{"formula": "Y2ScIn2", "sg": "P4/mbm", "case": "(100) surface, 11.7 Å film", "xc": "BEEF-vdW", "remark": "doubtful: it includes the strain energy of another functional's geometry", "surface formation energy [J m⁻²]": 1.28}